Simulation summary

compound  space group  case  functional  remark  substitution energy [eV]
I2OSr2  Ibam  bromine dopant on an iodine site, substitution level 1/12  MACE-MPA-0+D3(BJ) (machine-learned potential)  -  -0.47
BaCuSn  P63/mmc  nickel dopant on a copper site, substitution level 1/8  DFT-PBEsol  -  0.19
SnVW  I4/mmm  titanium dopant on a vanadium site, substitution level 1/10  PET-MAD-S 1.6 (machine-learned potential)  -  -0.37
In2SSn  I-42d  antimony dopant on a tin site, substitution level 1/8  PET-OMAD-S+D3(BJ) (machine-learned potential)  -  -0.14
TiCoNi6  P4/mmm  Cu substituting for Ni (site 2 of 2), 1 in 24  GAM  doubtful: it includes the strain energy of another functional's geometry  0.41
ordered Cd0.6Zn0.4S0.6Te0.4  Cm  aluminum dopant on a cadmium site (site 2 of 3), substitution level 1/9  DFT (r2SCAN)  doubtful  0.69
rutile germania  P42/mnm  gold dopant on a germanium site, substitution level 1/8  PET-OMat-S (machine-learned potential)  -  6.20
Mg2O8Zr3  C2/m  vanadium dopant on a zirconium site (site 2 of 2), substitution level 1/6  DFT-PBEsol  -  3.39